Formula; Space group; experiment; Functional; Result
cubic TiRh₃; Pm3̄m, #221; -; r2SCAN meta-GGA; "current spin polarization P (majority minus minority) 0.0 %; minimum directional plasma frequency 6.08 eV; ħω_p (largest principal component) 6.08 eV; electron mean free path–resistivity product λρ_0 7.1 10⁻¹⁶ Ω m²; product of bulk resistivity and mean free path along the most favourable axis 7.1 10⁻¹⁶ Ω m²; resistivity × electron MFP, worst axis 7.1 10⁻¹⁶ Ω m²"
cubic Ba₃In₂O₅Cl₂; I2₁3, #199; -; r2SCAN+rVV10; net spin moment 0.0 Bohr magnetons per atom
cubic Ca₃In₂Si₃O₁₂; Ia3̄d, #230; -; r2SCAN meta-GGA; net spin moment 0.0 Bohr magnetons per atom
monoclinic KNa₂Nb₂O₂(PO₄)₃; Cc, #9; -; r2SCAN meta-GGA; E_f -2.6 eV per atom
rhombohedral V₃Rh; R3̄m, #166; -; r2SCAN+rVV10; "crystal density 7.83 g cm⁻³; atomisation energy per atom 5.22 eV per atom; electronic DOS g(EF) 1.121 per eV per atom"
tetragonal ordered MnSe₀.₅S₀.₅; P4/nmm, #129; -; r2SCAN meta-GGA; electron effective mass 1.51 m0
orthorhombic Li₂TiTeO₆; Pnn2, #34; -; r2SCAN+rVV10; E_f -2.2 eV per atom
KSO2Cl; P21; -; HSE06 hybrid DFT; computed bandgap energy 4.4 eV
orthorhombic BaCdC₄; Fmmm, #69; -; DFT (PBEsol); "crystal density 4.79 g cm⁻³; electronic DOS g(EF) 0.43 per eV per atom"
monoclinic vanadium pentasulfide (V₂S₅); C2/m, #12; -; DFT (PBEsol); V/N 18 Å3/atom
cubic NaLuRhH₆; F4̄3m, #216; -; linear response in r2SCAN; electron-phonon interaction constant λ 0.40
cubic lithium magnesium nitride (LiMgN); F4̄3m, #216; -; the Wannier-Mott model (on r2SCAN's masses and permittivity); "Wannier exciton Bohr radius aX 11.6 Å; excitonic binding energy EB from the Mott–Wannier model 0.137 eV"
hexagonal YPbH₂; P6₃/mmc, #194; -; r2SCAN meta-GGA; "crystal density 7.47 g cm⁻³; decomposition energy (negative if stable) 119 meV/atom; atomisation energy per atom 3.39 eV per atom; electronic DOS g(EF) 0.23 per eV per atom"
K2Se3; Cmc21; -; HSE06 with spin-orbit coupling; "difference between the direct and fundamental band gaps (HSE06+SOC) 0.10 eV; decrease in the HSE06 bandgap on including SOC 0.01 eV"
TiO(SO4); Pnma; TiO(SO4) (phase not stated): formation enthalpy -1637 kJ/mol (298 K); r2SCAN+rVV10; E_f -2.2 eV per atom
orthorhombic YCo₂SnC; Cmcm, #63; -; r2SCAN meta-GGA; "fraction of incident solar radiation absorbed by a flat surface 49 %; plasmonic FOM (−Re ε/Im ε) at 532 nm 0.03; reflectance R at λ = 532 nm 49 %; luminous transmittance in daylight (10 nm film) 26 %; reflectance difference between polarizations at 532 nm 23 points"
hexagonal ZrRuAs; -; -; phonons alone in r2SCAN, at 300 K; electron MFP at 300 K from r²SCAN 0.9 nm
SbOCl; Ama2; SbOCl (monoclinic, P21/c): formation enthalpy -380.7 kJ/mol (298 K); r2SCAN+D4; E_f -1.3 eV per atom
NaPdCd2; Cmcm; -; r2SCAN meta-GGA; V/N 21 Å3/atom
tetragonal Li₂RhH₂; I4/mmm, #139; -; r2SCAN meta-GGA; "crystal density 4.41 g cm⁻³; decomposition energy (negative if stable) 32 meV/atom; atomisation energy per atom 3.04 eV per atom; electronic DOS g(EF) 0.22 per eV per atom"
hexagonal HgB₄N₄; P6̄m2, #187; -; HSE06 hybrid DFT; computed bandgap energy 4.4 eV
ZrO(SO4); Cmc21; -; r2SCAN+D4; "crystal density 3.00 g cm⁻³; decomposition energy (negative if stable) 19 meV/atom"
AgBiCdSe3; C2/m; -; r2SCAN+rVV10; V/N 24 Å3/atom
tetragonal Fe₇SnN₂; I4̄2m, #121; -; r2SCAN meta-GGA; "crystal density 7.72 g cm⁻³; decomposition energy (negative if stable) 103 meV/atom; atomisation energy per atom 4.52 eV per atom; electronic DOS g(EF) 0.32 per eV per atom"
rhombohedral Pt₄Sn₃Sb₂Se₃; R3, #146; -; r2SCAN meta-GGA; computed bandgap energy 0.3 eV
Tl2SiS3; P-1; density 5.62 g/cm³ (triclinic, experimental density); r2SCAN meta-GGA; "crystal density 5.42 g cm⁻³; decomposition energy (negative if stable) -10 meV/atom; atomisation energy per atom 3.64 eV per atom"
monoclinic PtSi₄As₂; Cm, #8; -; r2SCAN+rVV10; "crystal density 5.88 g cm⁻³; decomposition energy (negative if stable) 39 meV/atom; atomisation energy per atom 4.75 eV per atom"
orthorhombic Si₅H₄; Imma, #74; -; r2SCAN+rVV10; E_f 0.0 eV per atom
hexagonal ScCuSn; P6₃mc, #186; -; DFT (PBE); "crystal density 6.48 g cm⁻³; decomposition energy (negative if stable) -105 meV/atom; atomisation energy per atom 4.15 eV per atom; electronic DOS g(EF) 0.18 per eV per atom"
beta-platinum(II) iodide; P2₁/c, #14; -; r2SCAN+D4, averaged at 300 K; average hole effective mass 2.37 m0
CdSb4Se7; P-3m1; -; G0W0 from r2SCAN (with r2SCAN's spin-orbit coupling added); "computed minimum direct band gap (G0W0+SOC) 0.42 eV; computed energy of the minimum direct gap above Eg in G₀W₀ with SO coupling 0.00 eV"
orthorhombic BaAg₂SnS₄; I222, #23; -; r2SCAN meta-GGA; net spin moment 0.0 Bohr magnetons per atom